First-principles data

compound  case  theory  remark  ¹⁷O NMR quadrupolar coupling parameter C_Q [MHz]  asymmetry parameter η of the electric field gradient tensor
amorphous InGaZnO4 (cooled at 3 K/ps)  O atom (bonded to 2 Ga and 1 Zn at 1.83 to 1.97 Å), defect-free, quenched sample 3  DFT (r2SCAN)  such values missed their lab check; a learned potential made the glass  5.91  0.33